Calculated properties

Task: estimate the r2SCAN meta-GGA result for a neutral Au-on-Zn antisite in PdAu2Zn2 (R-3m) (35-atom cell).
Answer: electronic density of states near the Fermi level (within about 0.4 eV) 0.232 states/eV per atom

Task: estimate the r2SCAN+D3(BJ) result for a nanosheet of tetragonal Nb2Te (No. 129) (2 layers).
Answer: ⟨dNN⟩ 2.861 Å, thickness t measured between outermost atomic centres 18.16 Å and mean interlayer spacing ⟨d⟩ 10.60 Å

Task: estimate the r2SCAN meta-GGA result for a neutral V_Fe center (site 4 of 4) in tetragonal MnFe9Co2 (No. 123) (24-atom cell).
Answer: mean outward NN displacement Δr around the defect -0.110 Å and maximum host-atom displacement 0.114 Å

Task: estimate the r2SCAN+rVV10 result for monoclinic ordered Mn2Ga0.5Al2.5 (No. 12).
Answer: mean atomic volume 15 Å³/atom

Q: What does DFT-LDA give for a Ga_Sn center in hexagonal Ta2V3Sn (No. 194) (25% Ga)?
A: The electronic density of states near the Fermi level (within about 0.4 eV) is 1.132 states/eV per atom.

Q: What does HSE06 hybrid DFT give for the (100) surface plane of orthorhombic Y3GeC (No. 63) (3.7 Å film)?
A: The electronic density of states near the Fermi level (within about 0.4 eV) is 0.667 states/eV per atom.

Q: What does DFT (PBEsol) give for a neutral Ba interstitial in Ba4PtO6 (R-3c) (44-atom cell)?
A: The net μ_spin per cell is 2 Bohr magnetons and the highest spin moment of any atom is 0.417 Bohr magnetons.

Q: What does r2SCAN+SOC give for a Na_Zr center in monoclinic YZr2Zn9 (No. 12) (1 in 6)?
A: The electronic density of states near the Fermi level (within about 0.4 eV) is 0.526 states/eV per atom.

Task: estimate the DFT (PBEsol) result for tetragonal RbMnSe2 (No. 119).
Answer: mean atomic volume 27 Å³/atom

Task: estimate the DFT (PBEsol) result for MgCdTe2 (P4/mmm) (remark: doubtful: two programs disagree under PBEsol).
Answer: extinction coefficient at 193 nm 2.378

Q: What does r2SCAN meta-GGA give for Mn substituting for V (site 3 of 3) in Ti4V3C3N4 (R3m) (16.7% Mn) (remark: doubtful)?
A: The a-axis lattice constant is 2.996 Å, the lattice parameter c is 51.38 Å, the avg. dopant–NN distance (6 neighbors) is 2.142 Å and the change in average atomic volume is 1.893 %.

Q: What does HSE03 give for a vanadium atom occupying a Cr lattice site in cubic CrIr3 (No. 221) (1 in 8)?
A: The electronic density of states near the Fermi level (within about 0.4 eV) is 0.577 states/eV per atom, the spin polarization around the Fermi energy is 35.51 %, the net μ_spin per cell is 11.3 Bohr magnetons and the highest spin moment of any atom is 2.906 Bohr magnetons.